DFT results

r2SCAN+rVV10 gives ReCsCl$_{6}$ (C2/c) a resistivity–mean free path product along the worst axis of 315 ×10⁻¹⁶ Ω m² and a degree of spin polarization of the current of 100 %.
r2SCAN meta-GGA gives Zn$_{2}$Ca$_{2}$Si$_{3}$ (Cmcm) a resistivity–mean free path product along the worst axis of 83.0 ×10⁻¹⁶ Ω m².
r2SCAN meta-GGA predicts that Pd$_{2}$Fe$_{3}$ (P4/mmm) has a resistivity–mean free path product along the worst axis of 16.1 ×10⁻¹⁶ Ω m² and a degree of spin polarization of the current of 60 %.
r2SCAN meta-GGA gives Ga$_{11}$NiLa (C2/m) a resistivity–mean free path product along the worst axis of 15.4 ×10⁻¹⁶ Ω m².